First-principles data

According to r2SCAN+rVV10, Mo3PtS4Te4 (P2/m) (remark: doubtful: the result may have an error that comes from the set-up or the analysis) has a mean distance from the Mo site to its first shell of neighbours of 2.645 Å.